| Crystal | Symmetry | Functional | Result | observed |
|---|---|---|---|---|
| tetragonal Re2STa3 | P4/nmm | r²SCAN+rVV10 | density 16.21 g/cm³; energy above competing phases 212 meV/atom; cohesive energy 7.83 eV/atom; states at Fermi level 0.61 per eV per atom | - |
| hexagonal NiSe | P63/mmc | r²SCAN | density 7.08 g/cm³; energy above competing phases -13 meV/atom; cohesive energy 3.94 eV/atom | density 7.2 g/cm³ (hexagonal, 298 K); NiSe (phase not stated): cohesive energy 728 kJ/mol (heats of formation) |
| Mg3PoSe2 | I-4m2 | r²SCAN+rVV10 | density 4.18 g/cm³; energy above competing phases 45 meV/atom; cohesive energy 3.40 eV/atom | - |
| trigonal BaS2Zn | P3m1 | r²SCAN+rVV10 | density 4.20 g/cm³; energy above competing phases 290 meV/atom; cohesive energy 3.95 eV/atom | - |
| orthorhombic AgAlC6Cs2 | Amm2 | r²SCAN | density 3.45 g/cm³; cohesive energy 5.07 eV/atom | - |
| orthorhombic ordered Hg0.5Cd0.5F2 | Pmc21 | optB86b-vdW | density 8.46 g/cm³; energy above competing phases 12 meV/atom | - |
| orthorhombic MoOsRe | Amm2 | r²SCAN | density 17.66 g/cm³; cohesive energy 7.02 eV/atom; states at Fermi level 0.78 per eV per atom | - |
| cubic FeH6HfNa | F-43m | GGA-PBE | density 6.37 g/cm³; cohesive energy 3.13 eV/atom; states at Fermi level 0.23 per eV per atom | - |
| hexagonal RbTe3W | P63/mmc | r²SCAN | density 6.31 g/cm³; energy above competing phases 176 meV/atom; cohesive energy 3.43 eV/atom; states at Fermi level 0.57 per eV per atom | - |
| rhombohedral CoO8Pt3Tl | R-3m | r²SCAN+rVV10 | density 8.04 g/cm³; energy above competing phases 139 meV/atom; cohesive energy 4.50 eV/atom | - |
| Y2O2Te | I4/mmm | r²SCAN+rVV10 | density 5.91 g/cm³; energy above competing phases -128 meV/atom; cohesive energy 6.68 eV/atom | - |
| monoclinic O3U | P2/m | r²SCAN | density 6.40 g/cm³; energy above competing phases 24 meV/atom; cohesive energy 6.71 eV/atom | O3U (orthorhombic): density 7.29 g/cm³ |
| orthorhombic FeO7RuY2 | Imma | r²SCAN+U | density 5.70 g/cm³; energy above competing phases -9 meV/atom; states at Fermi level 0.01 per eV per atom | - |
| Fe2GeO4 | Fd-3m | r²SCAN | density 5.60 g/cm³; energy above competing phases 64 meV/atom; cohesive energy 5.06 eV/atom; states at Fermi level 0.26 per eV per atom | density 5.51 g/cm³ (spinel, X-ray density, natural brunogeierite) |
| trigonal Cl6Co2Pd | P-3m1 | r²SCAN+U | density 3.57 g/cm³; energy above competing phases 27 meV/atom | - |
| orthorhombic Cl6Mn2Zn | Pnnm | r²SCAN+U+rVV10 | density 3.33 g/cm³; energy above competing phases 29 meV/atom | - |
| InBF4 | I41/amd | r²SCAN+rVV10 | density 3.46 g/cm³; energy above competing phases 40 meV/atom; cohesive energy 4.78 eV/atom | - |
| RbNa2ScF6 | R3 | r²SCAN | density 3.23 g/cm³; energy above competing phases 30 meV/atom; cohesive energy 4.74 eV/atom | - |
| orthorhombic Br4FeLi2 | Cmmm | r²SCAN | density 3.98 g/cm³; energy above competing phases 8 meV/atom; cohesive energy 3.18 eV/atom | - |
| beta′-LiNiO4P | - | r²SCAN+U | density 3.99 g/cm³; energy above competing phases -28 meV/atom | - |
| La2Al3SiH2 | P1 | r²SCAN | density 4.44 g/cm³; energy above competing phases 38 meV/atom; cohesive energy 4.05 eV/atom; states at Fermi level 0.35 per eV per atom | - |
| FeIBrF | P42mc | r²SCAN+rVV10 | density 4.78 g/cm³; cohesive energy 3.36 eV/atom | - |
| Th2SbON | I-4m2 | r²SCAN+D4 | density 9.74 g/cm³; energy above competing phases -72 meV/atom | Th2SbON ((Na0.25Bi0.75)2O2Cl type, I4/mmm): density 9.76 g/cm³ (oxygen saturated, X-ray density) |
| orthorhombic Ca3CrN4 | Pmn21 | GGA-PBE | density 3.01 g/cm³; energy above competing phases 3 meV/atom; cohesive energy 4.79 eV/atom | - |
| ZrBrCl | Pnma | GGA-PBE | density 4.05 g/cm³; energy above competing phases 15 meV/atom; cohesive energy 4.50 eV/atom | - |
| monoclinic As2BaIn2 | P2/m | r²SCAN+rVV10 | density 5.81 g/cm³; energy above competing phases -17 meV/atom; cohesive energy 3.54 eV/atom | - |
| orthorhombic As2PtRb2 | Cmcm | GGA-PBE | density 5.34 g/cm³; cohesive energy 3.10 eV/atom | - |
| cubic RhSbZr | F-43m | r²SCAN | density 8.41 g/cm³; energy above competing phases -315 meV/atom; cohesive energy 5.70 eV/atom | - |
| monoclinic Ca2Co2Si | C2/c | r²SCAN | density 4.02 g/cm³; energy above competing phases 184 meV/atom; cohesive energy 3.80 eV/atom; states at Fermi level 0.35 per eV per atom | - |
| tetragonal F4FeRb | P4/mbm | r²SCAN+U | density 3.89 g/cm³; energy above competing phases 7 meV/atom | - |
| cubic AlNiTa | F-43m | r²SCAN | density 9.39 g/cm³; energy above competing phases 109 meV/atom; cohesive energy 5.78 eV/atom | - |
| orthorhombic I4LaTh | Pmma | vdW-DF3-opt2 | density 6.54 g/cm³; energy above competing phases 98 meV/atom; states at Fermi level 0.46 per eV per atom | - |